Compound	Symmetry	Case	experiment	Theory	Remark	Surface energy [J m⁻²]
GaAlP2	R3m	(11-20) surface, 3.9 Å film	-	DFT-PBE	-	0.64
CuZnSTe	R3m	(11-20) surface, 7.6 Å film	-	DFT (r2SCAN)	-	0.43
chalcopyrite CdSnAs2	I-42d	(110) surface, 6.5 Å film	-	DFT (r2SCAN)	-	0.59
Sr3As4	Fdd2	(010) surface, 4.4 Å film	-	DFT (r2SCAN)	-	0.55
(1 0 1)-oriented tetragonal NiRu surface	P4/mmm, no. 123	4.2 Å film	-	SevenNet-l3i5 (machine-learned potential)	-	1.61
(1 1 0)-oriented tetragonal MoGeSi surface	I4mm, no. 107	6.9 Å film	-	DFT-PBEsol	-	2.17
(0 0 1)-oriented scheelite-type sodium perrhenate surface	-	11.5 Å film	-	DFT (r2SCAN)	-	0.24
(1 0 0)-oriented rutile tin dioxide surface	P4_2/mnm, no. 136	7.2 Å film	-	MACE-MPA-0 (machine-learned potential)	-	1.15
(11-20)-oriented trigonal PbSiGe2 surface	P3m1, no. 156	10.6 Å film	-	PET-OMat-S (machine-learned potential)	-	0.55
GaAl4As5	I-4	(100) surface, 9.0 Å film	-	DFT-PBEsol	-	1.25
(10-10)-oriented hexagonal BiPd surface	P6_3/mmc, no. 194	11.1 Å film	-	DFT-PBE	doubtful: it includes the strain energy of another functional's geometry	0.67
(0 1 0)-oriented orthorhombic MgCd2Te3 surface	Imm2, no. 44	13.7 Å film	-	PBE+D3	doubtful: it includes the strain energy of another functional's geometry	0.35
(11-20)-oriented trigonal ordered Mg0.5Zn0.5S0.75Se0.25 surface	P3m1, no. 156	5.9 Å film	-	SevenNet-l3i5 (machine-learned potential)	-	0.49
(0 0 1)-oriented MnP-type nickel monosilicide surface	-	11.0 Å film	-	PET-OMat-S (machine-learned potential)	-	1.81
(0 1 0)-oriented monoclinic PdPtTe2 surface	P2_1/m, no. 11	8.0 Å film	-	DFT-PBE	doubtful: it includes the strain energy of another functional's geometry	0.59
orthorhombic Li2SiO3 (lithium metasilicate)	Cmc2_1, no. 36	(1 1 0) face, 4.7 Å film	-	rigid-ion Morse (force field)	-	1.00
(11-20)-oriented trigonal SnCSi surface	P3m1, no. 156	7.3 Å film	-	DFT-PBEsol	-	1.56
(0 1 0)-oriented monoclinic ordered Al0.75Ga0.25P surface	Cm, no. 8	5.8 Å film	-	DFT-PBE	doubtful: it includes the strain energy of another functional's geometry	0.82
rhombohedral ZnSiN2 (zinc silicon nitride)	R3m, no. 160	(11-20) face, 7.6 Å film	-	PET-MAD-S 1.6+D3(BJ) (machine-learned potential)	-	1.52
(1 1 0)-oriented orthorhombic PdSn4 surface	Ccce, no. 68	8.6 Å film	-	DFT-PBEsol	-	0.67
LaScSi	I4/mmm	(100) surface, 4.3 Å film	-	SevenNet-0 (machine-learned potential)	-	0.92
(1 0 0)-oriented orthorhombic NbWSi4 surface	Cmmm, no. 65	6.8 Å film	-	DFT (r2SCAN)	doubtful: it includes the strain energy of another functional's geometry	2.26
(10-11)-oriented ilmenite lithium niobate surface	-	13.0 Å film	-	DFT-PBE	-	0.63
Co	Fm-3m	(111) surface, 10.0 Å film	Co (Fm-3m): mean surface energy = 2.282 J/m² (high temperature, near melting point)	MEAM (force field)	-	2.09